Calculated properties

We ran r²SCAN-D4//ωB97X-D3(BJ) on the gas-phase bond fission of CF3O yielding CF3 + O (parent molecule: trifluoromethoxy radical) (remark: not checked against measurements) and found that its bond dissociation energy (BDE) at 0 K is 4.24 eV. We ran PBE0-D3(BJ)//ωB97X-D3(BJ) on the gas-phase dissociation Bi(SH)3 → Bi(SH)2 + SH (remark: not checked against measurements) and found that its bond dissociation energy (BDE) at 0 K is 2.33 eV.